We ran HISS on an interstitial rhodium atom in hexagonal gallium nitride (spin magnetic moments of 1 and 0 μB in charge states 0 and -1, respectively, metastable in charge state 0) (remark: such barriers missed their lab check, and real ones can be far lower) and found that its classical electron capture barrier at charge 0 from the configuration coordinate diagram is 0.01 eV, its nonradiative electron capture barrier in the Marcus approximation, charge state 0 before capture is 0.02 eV and its Marcus barrier for hole capture in charge state -1 is 1.69 eV. We ran r2SCAN on HSE06 geometries on interstitial H in rutile TiO2 in P42/mnm (charge 0, spin 1/2, about C1 symmetry, nucleus: Ti with 6 O at 1.88 to 2.02 Å, 2.83 Å from the atom with the most spin) and found that its site spin magnetisation (Voronoi-cell integration) is 0.163 electrons. We ran ωB97M-V without VV10//ωB97X-D3(BJ) on gaseous InEt2 (name: diethylindium) (remark: not checked against measurements) and found that its mean electronic polarisability at zero frequency is 15.6 Å3. When Nb(CH$_{3}$)$_{3}$Cl$_{2}$* → Nb(CH$_{3}$)$_{3}$Cl* + Cl* on the Si-terminated NbSi$_{2}$(10$\bar{1}$2) surface is calculated with r2SCAN+rVV10//rev-vdW-DF2 (remark: this method puts whole depositions too far uphill), the ΔE of reaction with adsorbates at infinite separation is -0.80 eV. We ran r2SCAN on substitutional chromium on the silicon site in sinoite (disilicon dinitride oxide) and found that its nearest-neighbour Cr–O distance, charge state +1 is 1.71 Å, its off-center displacement of Cr (charge state +1) is 0.04 Å, its nearest-neighbour Cr–O distance, charge state 0 is 1.74 Å, its off-center displacement of Cr (charge state 0) is 0.10 Å, its nearest-neighbour Cr–O distance, charge state -1 is 1.85 Å and its off-center displacement of Cr (charge state -1) is 0.21 Å. We ran r2SCAN + dilute-defect thermodynamics with r2SCAN vibrations on Ru on Si's site paired with interstitial Si in Ru2Si in Pnma (lowest such form found) (remark: not checked against measurements) and found that its base-10 logarithm of the equilibrium number of defects per lattice site at 400 °C in the stoichiometric compound is -23.7, its log₁₀ of the thermal-equilibrium defect concentration per lattice site at 400 °C for an 0.2 at.% Ru excess is -22.1 and its log₁₀ of the thermal-equilibrium defect concentration per lattice site at 400 °C for an 0.2 at.% Si excess is -25.3. We ran ωB97M-V/C-PCM//B3LYP-D4 on the aqueous cleavage of the Si-Sn bond of SiH2(OH)-SnH3 (a cluster model of SiGeSn) by OH⁻ (3 further explicit waters, etchant at 1 mol/L, associative path) (remark: this method missed its lab check) and found that its Gibbs free energy of the product complex relative to the separated reactants at 25 °C is -84.3 kJ mol⁻¹. When a Cl atom (in Cl3Zr; bonded to Zr; one of 3 alike) of reacted ZrCl4 (split into Cl3FZr (with F from the slab, on F) and Cl (on Si)) on fluorine-passivated Si(100)-2×1 surface with a single F on every dimer atom (coverage 0.85 × 10¹⁴ cm⁻²) is calculated with r2SCAN ΔSCF on r2SCAN+rVV10 geometries (remark: not checked against measurements; other products may be lower), the chemical shift ΔE$_{b}$ of the chlorine 2p3/2 binding energy relative to chlorine bonded to zirconium in ZrCl$_{4}$ vapour is -1.34 eV, the initial-state contribution to the Cl 2p3/2 core-level shift relative to Cl bonded to Zr in gas-phase ZrCl$_{4}$ is -0.29 eV and the screening contribution to the Cl 2p3/2 binding energy shift with respect to Cl bound to Zr in gaseous ZrCl$_{4}$ is -1.05 eV. We ran ωB97M-V//ωB97X-D3(BJ) on the gas-phase dissociative ionization e⁻ + GeF(NH2) → GeF⁺ + NH2 + 2 e⁻ (remark: not checked against measurements) and found that its thermodynamic threshold energy at 0 K is 11.29 eV. When regular O atom near the a-Al$_{2}$O$_{3}$/a-In$_{3}$GaZn$_{2}$O$_{8}$ interface (0.1 Å into the amorphous In3GaZn2O8 from interface 1, total charge +1, reaction: O-H → H on another O, sought towards the channel's middle) is calculated with HSE06 (remark: one path at one site in one model; not checked against measurements), the activation energy of the forward reaction is 0.43 eV, the reverse barrier is 0.74 eV and the reaction energy ΔE$_{r}$ (E$_{FS}$ − E$_{IS}$) is -0.31 eV. We ran LAK on r2SCAN geometries on an O atom (bonded to 1 In, 1 Ga and 2 Zn; 1.85 Å from the defect) at interstitial H (charge -1; as a hydroxyl; nearest metals Zn at 2.4 Å, Zn at 2.4 Å, Zn at 2.6 Å, Zn at 2.7 Å and In at 2.7 Å) in amorphous In-Ga-Zn oxide (In:Ga:Zn = 1:3:6) (remark: such values missed their lab check; a learned potential made the glass; it may ionize in a larger cell; metals trap two of the electrons, and in HSE06 such forms are almost never as stable as charge +1) and found that its ¹⁷O quadrupole coupling C_Q (eQV_zz/h) is -2.52 MHz. We ran r2SCAN+rVV10 on the reaction Si-H + HF → Si-F + H2 of one molecule with one Si-H bond in hydrogenated amorphous silicon carbide (SiC:H) with 42% H (modelled as Si40C44H60) (at one 1.49 Å bond picked for a low transition state, with the attacked Si bonded to H at 1.49, C at 1.85, C at 1.93 and C at 1.97 Å, and the leaving H to 1 Si) (remark: the glass is a bond-switching model) and found that its zero-point energy correction to the pre-reaction complex energy (relative to the free gas and the empty glass) is 0.06 eV, its change in zero-point energy from the isolated gas molecule and empty glass to the transition state is -0.02 eV and its ZPE correction to the reaction energy (relative to the free gas and the empty glass, by-product removed to the gas phase) is -0.14 eV. We ran RPBE on rescaled r2SCAN geometries on a substrate-free layer, 1.84 nm thick, parallel to the (010) plane of NiSi (nickel monosilicide) in #62 (11-atomic-layer slab, ordered O adsorption on the top side at a coverage of 3.5 × 10¹⁴ atoms/cm²) (remark: not checked against measurements) and found that its [E(slab + n O) − E(slab) − (n/2) E(O$_{2}$)]/n without ZPE is -3.26 eV. When antisite platinum on the aluminum sublattice in Al$_{3}$Pt$_{2}$ in #164 (Al 2d site) is calculated with RPBE + dilute-defect thermodynamics (remark: not checked against measurements), the low-T effective defect formation energy, E$_{f}$^eff, for the on-stoichiometry crystal is 2.41 eV. We ran ωB97M-V//PBE0-D3(BJ) on the gas-phase reaction AsEt → As + Et and found that its ΔH$_{diss}$(298 K) of the bond is 221.8 kJ mol⁻¹, its ΔG (298 K, 1 bar) is 183 kJ mol⁻¹, its ΔG (500 K, 1 bar) is 156 kJ mol⁻¹ and its ΔG (700 K, 1 bar) is 129 kJ mol⁻¹. We ran BEEF-vdW on rescaled rev-vdW-DF2 geometries on substitutional P on the Si site 0.6 Å below the Ni-terminated δ-Ni$_{2}$Si(100) surface (b < a < c setting) (remark: the same calculation in rev-vdW-DF2 missed its lab check on pure metals) and found that its solute segregation energy (zero at the corresponding site 3.5 Å deep, negative where this site is more stable) is -0.78 eV. When the gas-phase reaction ZrMeCl3 → ZrMeCl2 + Cl is calculated with PBE0-D3(BJ), the Zr-L bond length in the reactant (L = leaving ligand, bound through Cl) is 2.329 Å, the summed Wiberg-Mayer bond order to the departing ligand is 1.04, the relaxed stretching force constant of the bond being broken is 237 N/m, the q$_{Bader}$(leaving ligand) in the reactant is -0.62 e and the electronic dissociation energy with fragments kept at their geometries in the reactant is 519 kJ mol⁻¹. We ran r2SCAN on an O atom (neighbours Ga at 1.83 Å (which has 3 O), In at 2.10 Å (6 O), In at 2.21 Å (5 O); 3.01 Å from the defect) at an O vacancy (charge +1; the missing O was bonded to 2 In, 1 Ga and 1 Zn; nearest metals Ga at 1.6 Å, In at 2.2 Å, In at 2.3 Å, Zn at 2.6 Å and Ga at 3.2 Å) in non-crystalline In–Ga–Zn oxide with [In]:[Ga]:[Zn] = 3:1:1 (remark: a learned potential made the glass; the structure isn't a minimum in HSE06; it may ionize in a larger cell; this form is never the stable one in HSE06) and found that its s-projected atomic spin population (PAW sphere) is 0.005 electrons and its α minus β p-electron population in the atom's PAW sphere is 0.041 electrons. When the Σ77 (8-23)[11-2] symmetric tilt grain boundary in fcc Al is calculated with r2SCAN (remark: this method missed its lab check), the grain boundary energy is 0.577 J/m^2 and the area-normalised excess volume is 0.35 Å. We ran r2SCAN-D4//ωB97X-D3(BJ) on the gas-phase dissociation SnCl3(OEt) → SnCl3 + OEt (remark: not checked against measurements; a structure keeps a stray imaginary mode) and found that its BDE(0 K) is 2.80 eV. We ran a collision-limit estimate on CCSD(T)//PBE0-D3(BJ) with Lindemann falloff on the gas-phase reaction SiO → O + Si (remark: not checked against measurements) and found that its decadic logarithm of the maximum rate coefficient in s⁻¹ at 300 °C in 100 Pa of N$_{2}$ is -63.8. We ran rev-vdW-DF2 on B in-diffusion at Co/Si-terminated CoSi(100) (1.3 B/nm², most stable surface site → most stable subsurface site within the top 2.15 Å) (remark: not checked against measurements; run without spin, though it may be magnetic) and found that its energy barrier for the entire pathway, neglecting zero-point vibrational energy is 0.65 eV, its zero-point energy correction to the barrier is -0.02 eV and its rate prefactor ν at 300 °C is 6.9e+12 s⁻¹. When TiNi2Cu in Pmmn ((100) top surface, current along [001], single crystal with fully diffuse surfaces, with the a axis shorter than b) is calculated with r2SCAN + a Boltzmann size-effect model (remark: not checked against measurements; its bulk resistivity comes from a calculation that missed its lab check), the film resistivity ρ at t = 5 nm, T = 295 K is 61.2 μΩ·cm, the film resistivity ρ at t = 10 nm, T = 295 K is 44.3 μΩ·cm and the film resistivity ρ at t = 20 nm, T = 295 K is 35.7 μΩ·cm. When Mo single atom + V_Se(top) + V_Se(bottom), nearest pair, in free-standing 1T-PtSe$_{2}$ monolayer is calculated with RPBE on r2SCAN+rVV10 geometries (remark: not checked against measurements; may not be converged; a trap on the path costs more to leave; leaving the opening costs more), the permeation barrier across the sheet, referenced to the landing site is 0.08 eV. When an O atom (bonded to 2 In and 2 Zn; 3.82 Å from the defect) at interstitial H (charge +1; as a hydroxyl; nearest metals Zn at 2.4 Å, In at 2.5 Å, Zn at 2.5 Å, In at 2.6 Å and In at 2.6 Å) in non-crystalline In–Ga–Zn oxide with [In]:[Ga]:[Zn] = 4:2:3 is calculated with r2SCAN (remark: not checked against measurements; a learned potential made the glass; without the cell's charged background, about 0.2 eV higher per unit of positive charge; with the core hole its sign may differ), the ΔE$_{B}$(O 1s, initial state) with respect to the pristine-film O average is 0.30 eV and the initial-state chemical shift of the O 1s XPS binding energy from the same atom's defect-free value is 0.08 eV. When As on O's site in monoclinic ZrO2 in P21/c (charge 0, spin 1/2, on the O site with 3 Zr at a mean 2.09 Å, about C1 symmetry, nucleus: As with 4 Zr at 2.49 to 2.83 Å and 3 O at 2.60 to 2.81 Å, part of the defect and with the most spin) is calculated with HSE06 (remark: this charge is never the stable one), the arsenic-75 quadrupolar coupling constant C$_{Q}$ is 266 MHz, the quadrupolar asymmetry parameter η$_{Q}$ is 0.43, the site spin magnetisation (Voronoi-cell integration) is 0.565 electrons, the s-projected spin magnetization within the atom's PAW sphere is 0.007 electrons, the net p-electron spin within the atom's projector augmented-wave sphere is 0.326 electrons and the d contribution to the site's PAW-sphere spin magnetisation is 0.004 electrons. When coherently strained Ti on Ir(100) is calculated with r2SCAN+rVV10, the biaxial strain ε vs. fcc (100) at equal volume per atom (tensile > 0) is -6.4 %. When an Zr adatom on suspended graphene with a double vacancy in which 4 of the edge carbons are substituted by N (transition state for permeation through the layer) is calculated with r2SCAN+rVV10, the out-of-plane distance from the centre plane of the sheet is 0.22 Å, the QTAIM charge of Zr is 2.00 e, the shortest Zr-N distance is 2.01 Å, the shortest Zr-C distance is 2.46 Å and the deformation energy, E$_{def}$, of the 2D sheet is 1.60 eV. We ran LAK on r2SCAN geometries on a Ga atom (neighbours O at 1.83, 1.87 and 1.95 Å; nearest metal Ga at 2.76 Å; 1.83 Å from the defect) with the most spin in its sphere at an O vacancy (charge +1; the missing O was bonded to 3 In and 1 Ga; nearest metals Ga at 1.8 Å, In at 2.3 Å, In at 2.5 Å, In at 2.7 Å and Ga at 3.3 Å) in underdense amorphous InGaZnO$_{4}$ of density 5.53 g/cm³ (remark: not checked against measurements; a learned potential made the glass; the isotropic part lacks core polarization; this form is never the stable one in HSE06) and found that its ⁶⁹Ga isotropic HFC constant is 2989 MHz, its ⁶⁹Ga principal hyperfine coupling (smallest in magnitude) is 2907 MHz, its intermediate-magnitude principal component of the gallium-69 hyperfine interaction is 2910 MHz and its principal ⁶⁹Ga hyperfine coupling constant of largest magnitude is 3150 MHz. When the etch step (*O)3Si(OH) + HF(g) → (*O)2SiF(OH) + *OH (HF breaking the Si-O back bond, with a neighbouring group of the surface as the proton's relay) on a-SiO$_{2}$, surface OH number density = 4.1 per nm² (site with one Si atom initially bonded to four O atoms (1.60, 1.63, 1.64, 1.64 Å), 1.45 nm² surface cell) is calculated with HSE06-D3(BJ)//r2SCAN+rVV10 (remark: not checked against measurements; one patch of a glass that a learned potential made; one site of one small amorphous model; the surface is metastable, as it has a lower form), the adsorption energy of the unreacted molecule (negative = exothermic) is -0.56 eV. We ran DD-PBE0 on r2SCAN geometries on interstitial Na in amorphous Na$_{2}$Si$_{2}$O$_{5}$ (E$_{F}$ at midgap) (remark: not checked against measurements; a learned potential made the glass) and found that its thermodynamically stable charge state is 1 e. When a Cl atom (in Cl2HSi; bonded to Si, and to Ta of the surface; one of 2 alike) of reacted SiHCl3 (split into Cl2HSi (on Ta) and Cl (on Ta)) on distorted cubic TaN(100) without adsorbates (coverage 0.65 × 10¹⁴ cm⁻²) is calculated with r2SCAN+rVV10 (remark: the thin slab distorts; the surface is metastable, as it has a lower form; other products may be lower), the interatomic distance between bonded Cl and Si atoms is 2.22 Å, the d(Cl–Ta_surf) is 2.67 Å and the Δz above the uppermost heavy atom of the adsorbate-free surface is 2.0 Å.